First-principles data

1. CaIr₂Al₉ (P6/mmm), Cu_Ir, 16.7% Cu: hybrid DFT (HSE06) electronic DOS in a window of about ±0.4 eV centered on the Fermi energy 0.209 states/eV per atom
2. HfTa3Nb2N6 (P3m1): HISS electronic DOS in a window of about ±0.4 eV centered on the Fermi energy 0.132 states/eV per atom
3. Ti₈C₅ (R-3m), Al_Ti (3-fold site), 1 in 16: DFT (r2SCAN) electronic DOS in a window of about ±0.4 eV centered on the Fermi energy 0.454 states/eV per atom
4. MnFeCo₃Ni₃ (Pmmm), vanadium on the Mn site, 1 in 4: rMS-RPBEl (remark: doubtful) electronic DOS in a window of about ±0.4 eV centered on the Fermi energy 0.786 states/eV per atom, electron spin polarization in an energy window around E_F -44.20 %, net magnetic moment of the simulation cell (spin only) 46.66 μ_B, max. atomic spin moment m_s 3.381 μ_B
5. Ca₂AuCuP₂ (P-6m2), Mn_Au, 1 in 4: SCAN+rVV10 electronic DOS in a window of about ±0.4 eV centered on the Fermi energy 0.231 states/eV per atom, electron spin polarization in an energy window around E_F -30.52 %, net magnetic moment of the simulation cell (spin only) 3.558 μ_B, max. atomic spin moment m_s 3.183 μ_B
6. Pd3Au8 (C2/m): mBEEF electronic DOS in a window of about ±0.4 eV centered on the Fermi energy 0.325 states/eV per atom
7. Hf4RhAu (P4/mmm): optPBE-vdW electronic DOS in a window of about ±0.4 eV centered on the Fermi energy 0.611 states/eV per atom
8. Ti₂WMoC₃ (P1), Cr_Ti (site 2 of 2), 1 in 8: DFT-PBEsol electronic DOS in a window of about ±0.4 eV centered on the Fermi energy 0.377 states/eV per atom
9. Hf3Rh2CuGaAl2 (Cm), neutral Hf-on-Rh antisite, 27-atom cell: DFT (r2SCAN) electronic DOS in a window of about ±0.4 eV centered on the Fermi energy 0.442 states/eV per atom
10. In4AlPSb4 (R3m), neutral P-on-In antisite (site 2 of 4), 30-atom cell: optPBE-vdW (remark: doubtful: the average over energy may be far from the value at the Fermi level itself, and can even change the other way) electronic DOS in a window of about ±0.4 eV centered on the Fermi energy 0.119 states/eV per atom
11. Pd7B3 (P63mc), P substituting for B, 1 in 12: DFT (LDA) electronic DOS in a window of about ±0.4 eV centered on the Fermi energy 0.345 states/eV per atom
12. Y₄ZnN₃ (P6₃/mmc): DFT (r2SCAN) electronic DOS in a window of about ±0.4 eV centered on the Fermi energy 0.393 states/eV per atom
13. A15 V₃Au (Pm-3n), Re_V, 1 in 24: DFT (r2SCAN) (remark: doubtful: the cells may be in different spin or electronic states, so their differences needn't come from the stated change) electronic DOS in a window of about ±0.4 eV centered on the Fermi energy 1.014 states/eV per atom
14. HfZr₂Ti₄N₇ (R3m): hybrid DFT (HSE06) electronic DOS in a window of about ±0.4 eV centered on the Fermi energy 0.313 states/eV per atom
15. MgAu₃Cu (C2/c), Cu_Mg×, 30-atom cell: hybrid DFT (HSE06) electronic DOS in a window of about ±0.4 eV centered on the Fermi energy 0.245 states/eV per atom
16. Y₂Pd₂Si (C2/m): DFT (LDA) electronic DOS in a window of about ±0.4 eV centered on the Fermi energy 0.645 states/eV per atom